Computed values

At the r2SCAN ΔSCF on r2SCAN+rVV10 geometries level, a C atom (bonded to 2 H, O and C; one of 3 alike) of intact adsorbed (3-aminopropyl)triethoxysilane on uncovered (111) face of copper (surface concentration Γ = 0.67 nm⁻²) (remark: its lab check passed, but had no case like this) shows a C 1s binding energy (referenced to the Fermi level, calibrated to one measured line) of 286.22 eV.
According to r2SCAN ΔSCF on r2SCAN+rVV10 geometries, a C atom (bonded to 3 H and Al; one of 4 alike) of intact adsorbed [AlMe2Cl]2 on hydroxylated α-cristobalite SiO₂(101) (single silanols, 4.9 OH/nm²) (surface concentration Γ = 0.61 nm⁻²) (remark: its lab check passed, but had no case like this; partly dissociated, with a bond stretched by over 18%) has a BE(C 1s) relative to E_vac of the surface prior to adsorption (single-line experimental calibration) of 288.82 eV.
According to r2SCAN ΔSCF on r2SCAN+rVV10 geometries, a C atom (bonded to 3 H and C; one of 6 alike) of intact adsorbed SiH2(NHtBu)2 on uncovered (0001) face of ruthenium (surface concentration Γ = 0.63 nm⁻²) (remark: its lab check passed, but had no case like this; at best metastable, as a reacted form is lower) has a C 1s binding energy (referenced to the Fermi level, calibrated to one measured line) of 284.74 eV.
According to PBEsol ΔSCF on r2SCAN+rVV10 geometries, a C atom (in C2F3O2; bonded to 2 O and C) of the adsorbed product of the step OH* + CF3COOH → O2CCF3* + H2O on hydroxylated bixbyite In₂O₃(111) surface with 3.4 bridging OH groups per nm² (surface concentration Γ = 0.56 nm⁻²) (remark: its lab check passed, but had no case like this; the product may have lower forms; less sure, as electrons probably drifted into a level that the hole pulls down) has a BE(C 1s) relative to E_vac of the surface prior to adsorption (single-line experimental calibration) of 293.17 eV.
According to PBEsol ΔSCF on r2SCAN+rVV10 geometries, a C atom (in C4H10N; bonded to 2 H, N and C; one of 2 alike) of reacted Hf(NEt2)4 (split into C12H30HfN3 (on O) and C4H10N (on Mo)) on half-monolayer (2×1) phase of O in triply coordinated sites on Mo(110) (surface concentration Γ = 0.55 nm⁻²) (remark: its lab check passed, but had no case like this; other products may be lower) has a C 1s binding energy (referenced to the Fermi level, calibrated to one measured line) of 285.16 eV.
According to r2SCAN ΔSCF on r2SCAN+rVV10 geometries, a C atom (bonded to 3 H and Ga, and to Zr of the surface) of intact adsorbed GaMe3 on bare, unpassivated (1̄11) surface of the monoclinic polymorph of ZrO₂ (surface concentration Γ = 0.75 nm⁻²) (remark: its lab check passed, but had no case like this) has a BE(C 1s) relative to E_vac of the surface prior to adsorption (single-line experimental calibration) of 288.54 eV.
According to PBEsol ΔSCF on r2SCAN+rVV10 geometries, a C atom (bonded to 3 H and Al) of intact adsorbed AlMeCl2 on Ir(111)-(2×2)-O (θ = 1/4, fcc sites) (surface concentration Γ = 0.98 nm⁻²) (remark: its lab check passed, but had no case like this; at best metastable, as a reacted form is lower) has a C 1s binding energy (referenced to the Fermi level, calibrated to one measured line) of 282.87 eV.
According to PBEsol ΔSCF on r2SCAN+rVV10 geometries, a C atom (bonded to 3 F and C; one of 2 alike) of intact adsorbed hexafluoroacetylacetone (enol) on amorphous Al₂O₃ bearing 7.2 fluorine atoms per square nanometer (surface concentration Γ = 0.90 nm⁻²) (remark: its lab check passed, but had no case like this; one small patch, and a learned potential made the glass; the surface is metastable, as it has a lower form) has a BE(C 1s) relative to E_vac of the surface prior to adsorption (single-line experimental calibration) of 298.72 eV.
At the PBEsol ΔSCF on r2SCAN+rVV10 geometries level, a C atom (in C4H10AlO; bonded to 3 H and C; one of 2 alike) of the adsorbed product of the step O-H* + AlMe2(OiPr) → O-AlMe(OiPr)* + CH4 on Ge(100)-(2×1) with one OH and one H coadsorbed on each dimer in a non-alternating arrangement along the row (surface concentration Γ = 0.78 nm⁻²) (remark: its lab check passed, but had no case like this; the product may have lower forms) shows a BE(C 1s) relative to E_vac of the surface prior to adsorption (single-line experimental calibration) of 289.15 eV.
At the PBEsol ΔSCF on r2SCAN+rVV10 geometries level, a C atom (bonded to 2 H, N and C; one of 6 alike) of intact adsorbed Ta(NtBu)(NEt2)3 on bare, unpassivated (001) surface of the C54 polymorph of TiSi₂ (surface concentration Γ = 0.64 nm⁻²) (remark: its lab check passed, but had no case like this; the thin slab distorts; the surface is metastable, as it has a lower form; partly dissociated, with a bond stretched by over 18%; at best metastable, as a reacted form is lower; a bond of the surface opens) shows a C 1s binding energy (referenced to the Fermi level, calibrated to one measured line) of 285.59 eV.
At the PBEsol ΔSCF on r2SCAN+rVV10 geometries level, a C atom (in CHO2; bonded to H and 2 O) of reacted HCOOH (split into CHO2 (on Zn) and H (on O)) on bare wurtzite ZnO(10-10) (coverage 0.75 per nm²) (remark: other products may be lower; less sure, as electrons probably drifted into a level that the hole pulls down) shows a BE(C 1s) relative to E_vac of the surface prior to adsorption (single-line experimental calibration) of 293.39 eV.
At the r2SCAN ΔSCF on r2SCAN+rVV10 geometries level, a C atom (bonded to 3 H and C) of intact adsorbed HNEtMe on amorphous HfO₂ with 6.7 OH groups/nm² (surface concentration Γ = 0.84 nm⁻²) (remark: its lab check passed, but had no case like this; one small patch, and a learned potential made the glass) shows a BE(C 1s) relative to E_vac of the surface prior to adsorption (single-line experimental calibration) of 289.72 eV.
According to PBEsol ΔSCF on r2SCAN+rVV10 geometries, a C atom (in C2H5Zn; bonded to 2 H, C and Zn) of reacted ZnEt2 (split into C2H5Zn (on F) and C2H5 (on Al)) on AlN(0001), with three F for every four top Al atoms (coverage 1.00 per nm²) (remark: its lab check passed, but had no case like this; the slab has an unscreened polarization field; the slab's own field lowers the top's lines by roughly 0.55 eV against the substrate's; other products may be lower) has a BE(C 1s) relative to E_vac of the surface prior to adsorption (single-line experimental calibration) of 289.17 eV.
According to RPBE ΔSCF on r2SCAN+rVV10 geometries, a C atom (bonded to 3 H and N; one of 6 alike) of intact adsorbed HfCp(NMe2)3 on uncovered (111) face of platinum (surface concentration Γ = 0.94 nm⁻²) (remark: its lab check passed, but had no case like this) has a C 1s binding energy (referenced to the Fermi level, calibrated to one measured line) of 285.17 eV.
According to HSE06 ΔSCF on r2SCAN+rVV10 geometries, a C atom (bonded to 2 H, N and C; one of 4 alike) of intact adsorbed Hf(NEtMe)4 on pristine MgO(100) (surface concentration Γ = 0.71 nm⁻²) (remark: its lab check passed, but had no case like this) has a BE(C 1s) relative to E_vac of the surface prior to adsorption (single-line experimental calibration) of 290.11 eV.
At the PBEsol ΔSCF on r2SCAN+rVV10 geometries level, a C atom (bonded to 3 H and C) of intact adsorbed EtOH on amorphous Ta₂O₅ with 4.7 OH groups/nm² (surface concentration Γ = 0.79 nm⁻²) (remark: its lab check passed, but had no case like this; one small patch, and a learned potential made the glass; the surface is metastable, as it has a lower form) shows a BE(C 1s) relative to E_vac of the surface prior to adsorption (single-line experimental calibration) of 289.90 eV.